Relaxed structures from a DFT study of interstitial Pd in Ga7AlAs8 (F-43m)

They can include metastable forms and reference structures, such as a clean host or a free molecule. Learned potentials proposed many of the starting structures, and made any amorphous part.

A periodic cell (Al4As32Ga28Pd, charge +2, net moment 2 μB), relaxed in HSE06:
65
Lattice="0 11.3396 0 -11.3396 0 0 0 0 11.3396" pbc="T T T"
As -7.143 1.362 1.368
As -1.4 1.412 1.4
As -9.912 4.249 1.421
As -4.249 4.249 1.393
As -7.091 7.1 1.398
As -1.366 7.138 1.365
As -9.917 9.922 1.406
As -4.25 9.924 1.424
Ga -5.748 2.756 2.73
Ga -2.753 5.753 2.747
Ga -2.808 0.008 2.808
Ga -11.326 2.818 2.81
Ga -8.493 5.691 2.809
Ga -11.312 8.528 2.84
Ga -5.678 8.502 2.811
Ga -8.521 11.322 2.848
As -1.425 9.924 4.25
As -9.93 1.411 4.26
As -4.26 1.414 4.259
As -7.088 4.243 4.26
Pd -4.26 4.244 4.27
As -1.4 4.248 4.251
As -9.912 7.078 4.253
As -4.265 7.079 4.266
As -7.079 9.915 4.254
Ga -5.685 0.002 5.687
Ga -8.503 2.814 5.683
Ga -11.331 5.694 5.684
Al -5.744 5.733 5.749
Ga -8.513 8.522 5.67
Ga -2.811 8.501 5.679
Al -11.326 11.316 5.668
Ga -2.732 2.753 5.755
As -7.103 1.399 7.103
As -1.367 1.36 7.145
As -9.92 4.25 7.081
As -4.26 4.243 7.096
As -7.131 7.125 7.131
As -1.399 7.1 7.092
As -9.922 9.921 7.088
As -4.253 9.914 7.079
Ga -11.313 2.84 8.519
Ga -5.682 2.813 8.506
Ga -8.521 5.671 8.52
Ga -2.808 5.691 8.497
Ga -11.323 8.509 8.51
Ga -5.669 8.523 8.514
Ga -8.513 11.325 8.514
Ga -2.848 11.32 8.523
As -9.92 1.41 9.921
As -4.26 1.409 9.93
As -1.42 4.249 9.912
As -7.082 4.251 9.919
As -9.929 7.086 9.93
As -4.254 7.08 9.912
As -7.087 9.921 9.922
As -1.404 9.922 9.917
Ga -8.518 2.84 11.315
Ga -2.81 2.817 11.324
Al -11.322 5.655 11.323
Ga -5.681 5.693 11.329
Ga -8.509 8.51 11.324
Ga -2.838 8.528 11.312
Ga -11.329 11.334 11.33
Al -5.669 11.317 11.328

A periodic cell (Al4As32Ga28Pd, charge +3, net moment 1 μB), relaxed in DD-RSH-CAM:
65
Lattice="0 11.3396 0 -11.3396 0 0 0 0 11.3396" pbc="T T T"
Ga -8.531 2.802 0.025
Al -11.337 5.657 0.02
Ga -2.842 8.49 0.006
Al -5.677 11.337 0.02
As -7.112 1.38 1.417
As -1.414 1.397 1.43
As -4.259 4.093 1.397
As -9.954 4.222 1.417
As -7.242 7.074 1.392
As -1.402 7.091 1.405
As -9.938 9.921 1.431
As -4.242 9.93 1.404
Pd -5.199 6.136 2.371
Ga -8.525 0.001 2.841
Ga -2.847 0.008 2.84
Ga -11.332 2.807 2.84
Ga -11.326 8.487 2.84
Ga -5.705 2.761 2.86
Ga -8.573 5.629 2.858
Ga -2.719 5.696 2.872
Ga -5.639 8.613 2.868
As -7.076 4.258 4.237
As -1.379 9.955 4.221
As -9.923 1.409 4.276
As -4.265 1.385 4.271
As -1.431 4.195 4.278
As -9.948 7.068 4.27
As -7.135 9.9 4.278
As -4.229 7.098 4.425
Al -11.328 0.006 5.684
Ga -8.494 2.841 5.667
Ga -2.863 2.807 5.694
Al -5.698 5.635 5.725
Ga -0.006 5.662 5.681
Ga -8.525 8.469 5.694
Ga -2.715 8.624 5.729
Ga -5.674 11.329 5.681
As -7.096 1.411 7.083
As -1.418 1.403 7.09
As -9.922 4.238 7.084
As -4.265 4.23 7.101
As -7.103 7.067 7.1
As -1.415 7.066 7.102
As -9.929 9.915 7.088
As -4.269 9.922 7.104
Ga -8.509 0.005 8.492
Ga -2.819 0.005 8.518
Ga -11.329 2.826 8.493
Ga -5.658 2.813 8.508
Ga -8.52 5.676 8.51
Ga -2.855 5.66 8.493
Ga -11.328 8.515 8.516
Ga -5.674 8.48 8.493
As -9.936 1.398 9.917
As -4.272 1.399 9.94
As -7.138 4.193 9.915
As -1.386 4.283 9.889
As -9.933 7.061 9.941
As -4.248 7.086 9.909
As -7.051 9.948 9.889
As -1.43 9.901 9.926
Ga -5.684 5.656 11.227
Ga -2.725 2.8 11.253
Ga -8.537 8.614 11.253
Ga -0.006 11.329 11.327

A periodic cell (Al4As32Ga28Pd, charge +2), relaxed in DD-RSH-CAM:
65
Lattice="0 11.3396 0 -11.3396 0 0 0 0 11.3396" pbc="T T T"
Al -0.005 5.67 0.002
Ga -8.46 8.485 0.011
Al -5.663 11.334 0.007
As -4.261 4.137 1.25
As -7.144 1.391 1.384
As -1.37 1.372 1.448
As -9.944 4.254 1.4
As -7.06 7.061 1.442
As -1.429 7.106 1.388
As -9.903 9.896 1.407
As -4.255 9.935 1.411
Ga -8.536 -0.001 2.84
Ga -5.658 2.726 2.782
Ga -11.307 2.835 2.843
Ga -8.542 5.673 2.827
Ga -11.332 8.505 2.823
Ga -5.673 8.561 2.848
Ga -2.836 11.326 2.839
Ga -2.734 5.711 2.868
Pd -5.153 5.209 3.281
As -1.376 9.95 4.238
As -9.931 1.413 4.272
As -4.25 1.397 4.252
As -7.2 4.213 4.273
As -1.413 4.241 4.259
As -9.941 7.096 4.25
As -7.12 9.946 4.253
As -4.279 7.245 4.374
Al -11.332 0.006 5.686
Ga -2.848 2.838 5.666
Ga -11.307 5.657 5.67
Al -5.659 5.693 5.746
Ga -8.515 8.518 5.662
Ga -2.667 8.553 5.741
Ga -5.66 11.324 5.66
Ga -8.513 2.751 5.753
As -7.05 1.38 7.122
As -1.425 1.419 7.072
As -9.917 4.238 7.086
As -4.254 4.25 7.095
As -7.135 7.09 7.089
As -1.371 7.05 7.127
As -9.929 9.927 7.092
As -4.253 9.905 7.078
Ga -2.81 0.005 8.506
Ga -11.33 2.821 8.488
Ga -5.655 2.842 8.519
Ga -8.532 5.676 8.513
Ga -2.84 5.662 8.512
Ga -11.302 8.507 8.534
Ga -5.661 8.492 8.491
Ga -8.496 11.323 8.519
As -9.93 1.405 9.913
As -4.26 1.416 9.942
As -7.117 4.247 9.895
As -1.379 4.265 9.891
As -4.257 7.086 9.906
As -7.072 9.914 9.922
As -1.422 9.916 9.922
As -9.919 7.084 9.956
Ga -8.521 2.846 11.319
Ga -2.668 2.761 11.29
Ga -5.674 5.656 11.288
Ga -2.858 8.515 11.325
Ga -11.305 11.307 11.336

A periodic cell (Al4As32Ga28Pd), relaxed in DD-RSH-CAM with forces of up to 0.13 eV/Å left:
65
Lattice="0 11.3396 0 -11.3396 0 0 0 0 11.3396" pbc="T T T"
Ga -8.474 8.47 0.024
As -4.175 4.227 1.285
As -7.142 1.388 1.357
As -1.383 1.385 1.443
As -9.935 4.264 1.407
As -7.053 7.051 1.444
As -1.374 7.157 1.355
As -9.903 9.912 1.408
As -4.26 9.936 1.407
Ga -5.715 2.725 2.762
Ga -11.319 2.835 2.844
Ga -8.521 5.661 2.847
Ga -2.721 5.737 2.765
Ga -11.326 8.529 2.839
Ga -5.654 8.517 2.844
Ga -8.519 11.337 2.84
Ga -2.835 11.322 2.842
Pd -4.871 4.852 3.62
As -4.267 1.394 4.235
As -1.397 4.271 4.232
As -9.932 7.096 4.246
As -7.089 9.932 4.244
As -9.939 1.392 4.267
As -7.202 4.229 4.314
As -4.221 7.186 4.3
As -1.405 9.928 4.26
Ga -2.875 2.879 5.627
Al -0.023 0.007 5.68
Ga -8.522 2.759 5.723
Ga -11.318 5.657 5.667
Al -5.738 5.72 5.742
Ga -8.527 8.531 5.653
Ga -2.764 8.511 5.726
Ga -5.659 11.321 5.668
As -1.442 1.45 7.05
As -7.057 1.391 7.114
As -9.916 4.238 7.09
As -4.277 4.28 7.09
As -7.129 7.141 7.111
As -1.385 7.054 7.117
As -9.936 9.939 7.086
As -4.237 9.919 7.088
Ga -2.827 0.014 8.483
Ga -5.65 2.837 8.516
Ga -0.013 2.837 8.484
Ga -8.518 5.674 8.501
Ga -2.842 5.658 8.517
Ga -11.319 8.501 8.518
Ga -5.666 8.525 8.505
Ga -8.505 11.332 8.515
As -9.933 1.421 9.906
As -4.252 1.39 9.923
As -1.407 4.246 9.918
As -7.09 4.261 9.903
As -9.918 7.078 9.945
As -4.261 7.096 9.907
As -7.09 9.917 9.935
As -1.41 9.934 9.906
Ga -2.765 2.755 11.31
Ga -8.53 2.863 11.307
Ga -5.652 5.655 11.318
Al -0.005 5.661 11.329
Ga -2.855 8.534 11.307
Ga -11.321 11.326 11.335
Al -5.672 11.329 11.33

A periodic cell (Al4As32Ga28Pd, charge +4), relaxed in DD-RSH-CAM:
65
Lattice="0 11.3396 0 -11.3396 0 0 0 0 11.3396" pbc="T T T"
Ga -8.526 2.807 0.029
Al -11.337 5.655 0.02
Ga -2.839 8.494 0.005
Al -5.679 11.336 0.02
As -7.108 1.381 1.418
As -1.42 1.405 1.439
As -4.248 4.091 1.428
As -9.952 4.226 1.418
As -7.244 7.085 1.426
As -1.397 7.097 1.402
As -9.93 9.916 1.438
As -4.237 9.935 1.401
Pd -5.201 6.135 2.373
Ga -8.518 0 2.838
Ga -2.849 0.008 2.84
Ga -11.333 2.817 2.837
Ga -2.706 5.676 2.839
Ga -11.325 8.486 2.841
Ga -5.658 8.628 2.84
Ga -5.707 2.754 2.87
Ga -8.579 5.625 2.87
As -7.08 4.253 4.242
As -1.381 9.953 4.219
As -9.93 1.405 4.271
As -4.259 1.385 4.279
As -1.431 4.204 4.295
As -9.949 7.074 4.278
As -7.13 9.903 4.295
As -4.248 7.084 4.419
Al -11.33 0.002 5.681
Ga -8.501 2.833 5.659
Ga -2.862 2.807 5.698
Al -5.708 5.626 5.731
Ga 0.001 5.665 5.686
Ga -8.526 8.47 5.697
Ga -2.723 8.612 5.707
Ga -5.668 11.335 5.686
As -7.099 1.418 7.087
As -1.416 1.399 7.094
As -9.917 4.233 7.087
As -4.263 4.231 7.104
As -7.103 7.07 7.105
As -1.42 7.064 7.099
As -9.933 9.916 7.094
As -4.27 9.916 7.099
Ga -8.508 0.007 8.489
Ga -11.326 2.824 8.49
Ga -5.661 2.818 8.504
Ga -8.517 5.672 8.504
Ga -2.851 5.658 8.49
Ga -11.336 8.516 8.51
Ga -5.676 8.483 8.49
Ga -2.818 11.338 8.511
As -9.93 1.402 9.922
As -4.282 1.394 9.933
As -7.129 4.205 9.935
As -1.386 4.28 9.89
As -9.94 7.053 9.933
As -4.24 7.095 9.906
As -7.053 9.948 9.89
As -1.427 9.907 9.932
Ga -2.732 2.79 11.227
Ga -5.667 5.669 11.216
Ga -8.545 8.604 11.227
Ga -0.001 11.335 11.321

A periodic cell (Al4As32Ga28Pd, charge +1, net moment 1 μB), relaxed in DD-RSH-CAM:
65
Lattice="0 11.3396 0 -11.3396 0 0 0 0 11.3396" pbc="T T T"
Al -0.005 5.665 0.003
Ga -8.466 8.478 0.016
Al -5.668 11.334 0.003
As -4.223 4.157 1.258
As -7.13 1.396 1.387
As -1.37 1.374 1.448
As -9.935 4.253 1.403
As -7.052 7.058 1.444
As -1.416 7.11 1.387
As -9.901 9.899 1.413
As -4.254 9.933 1.408
Ga -8.527 -0.001 2.839
Ga -5.665 2.746 2.784
Ga -11.317 2.838 2.843
Ga -8.539 5.669 2.835
Ga -2.747 5.702 2.842
Ga -11.332 8.506 2.828
Ga -2.841 11.329 2.838
Ga -5.665 8.549 2.852
Pd -5.159 5.208 3.288
As -4.252 1.404 4.249
As -1.384 9.946 4.241
As -9.937 1.404 4.266
As -7.205 4.208 4.292
As -1.411 4.246 4.256
As -9.933 7.098 4.253
As -7.108 9.941 4.253
As -4.249 7.237 4.362
Al 0 0.002 5.685
Ga -8.531 2.748 5.748
Ga -2.851 2.842 5.662
Ga -11.317 5.658 5.664
Al -5.674 5.695 5.729
Ga -8.514 8.517 5.664
Ga -2.692 8.55 5.744
Ga -5.66 11.327 5.661
As -7.054 1.385 7.119
As -1.423 1.422 7.073
As -9.92 4.244 7.089
As -4.257 4.258 7.089
As -7.122 7.096 7.092
As -1.371 7.052 7.125
As -9.928 9.927 7.093
As -4.245 9.913 7.082
Ga -2.822 0.003 8.502
Ga -11.334 2.825 8.491
Ga -5.653 2.84 8.515
Ga -8.524 5.672 8.508
Ga -2.845 5.664 8.51
Ga -11.308 8.501 8.533
Ga -5.663 8.499 8.493
Ga -8.497 11.322 8.519
As -9.927 1.406 9.914
As -4.255 1.406 9.936
As -7.105 4.248 9.899
As -1.388 4.263 9.898
As -4.256 7.091 9.911
As -7.073 9.911 9.929
As -1.416 9.921 9.919
As -9.917 7.076 9.954
Ga -8.519 2.843 11.319
Ga -2.695 2.75 11.286
Ga -5.666 5.65 11.296
Ga -2.851 8.516 11.324
Ga -11.31 11.309 11.338

A periodic cell (Al4As32Ga28Pd, charge +2, net moment 2 μB), relaxed in DD-RSH-CAM:
65
Lattice="0 11.3396 0 -11.3396 0 0 0 0 11.3396" pbc="T T T"
As -7.142 1.359 1.363
As -1.403 1.416 1.399
As -4.248 4.25 1.385
As -9.914 4.251 1.418
As -7.089 7.095 1.398
As -1.361 7.137 1.359
As -9.917 9.922 1.406
As -4.251 9.926 1.424
Ga -5.747 2.763 2.723
Ga -2.753 5.748 2.742
Ga -2.811 0.016 2.812
Ga -11.328 2.822 2.813
Ga -8.491 5.688 2.811
Ga -11.312 8.529 2.842
Ga -5.674 8.497 2.814
Ga -8.518 11.323 2.85
As -1.426 9.926 4.25
As -9.934 1.407 4.262
As -4.26 1.429 4.258
As -7.083 4.245 4.261
Pd -4.261 4.245 4.271
As -1.405 4.248 4.25
As -9.913 7.075 4.251
As -4.268 7.066 4.268
As -7.074 9.914 4.253
Ga -5.681 0.01 5.686
Ga -8.502 2.817 5.682
Ga -11.334 5.691 5.682
Ga -8.512 8.522 5.668
Ga -2.812 8.496 5.678
Al -11.328 11.315 5.668
Ga -2.733 2.76 5.764
Al -5.743 5.725 5.756
As -7.101 1.402 7.103
As -1.363 1.356 7.145
As -9.921 4.249 7.078
As -4.262 4.245 7.104
As -7.13 7.121 7.13
As -1.402 7.095 7.093
As -9.924 9.922 7.084
As -4.253 9.913 7.072
Ga -11.311 2.841 8.519
Ga -5.679 2.816 8.513
Ga -8.524 5.67 8.521
Ga -2.81 5.688 8.502
Ga -11.325 8.507 8.508
Ga -5.667 8.524 8.512
Ga -8.512 11.326 8.513
Ga -2.848 11.318 8.521
As -9.92 1.408 9.92
As -4.262 1.401 9.933
As -7.086 4.251 9.918
As -1.413 4.251 9.914
As -9.932 7.084 9.933
As -4.254 7.081 9.911
As -7.085 9.922 9.923
As -1.403 9.921 9.917
Ga -8.519 2.841 11.315
Ga -2.812 2.822 11.32
Al -11.32 5.653 11.324
Ga -5.678 5.691 11.325
Ga -8.507 8.509 11.326
Ga -2.839 8.531 11.313
Ga -11.33 11.336 11.332
Al -5.669 11.314 11.33
